DFT results

When a Ga atom (neighbours O at 1.81, 1.83 and 1.83 Å; H at 1.64 Å; nearest metal Zn at 2.68 Å; 1.64 Å from the defect) at an O vacancy holding one H (charge +1; as H on metal; the missing O was bonded to 2 Ga and 1 Zn; nearest metals Ga at 1.8 Å, Ga at 1.9 Å, Zn at 2.6 Å, Zn at 3.0 Å and Zn at 3.2 Å) in reduced-density amorphous InGaZnO<sub>4</sub> (ρ = 5.24 g cm⁻³) is calculated with HSE06 ΔSCF on r2SCAN geometries (remark: not checked against measurements; a learned potential made the glass; without the cell's charged background, about 0.2 eV higher per unit of positive charge), the core-electron binding energy shift ΔCEBE of Ga 2p from the Ga mean in the defect-free film is 0.21 eV.